Computed values

Calculations on an In vacancy with added 3 H near the interface of amorphous HfO2 on amorphous In2O3 (3.0 Å into the amorphous In2O3 from interface 1) with HISS (remark: one site in one model; a metastable level in HSE06; the same calculation in HSE06 missed its lab check) yield a transition level above valence band of amorphous In2O3 (+3/+2) of 1.09 eV and a transition level above valence band of amorphous In2O3 (+1/0) of 1.10 eV.